Computed values

We ran HSE06 at r²SCAN's lattice on the C_As–Ga_As center in cubic AsGa (Cs-symmetric defect, net charge +1) (remark: the structure may be metastable in r2SCAN; the ground state's spin is unsure) and found that its average distance between the defect C and its 4 neighbouring Ga atoms in a supercell of 64 lattice sites sampled at a single k-point is 2.026 Å.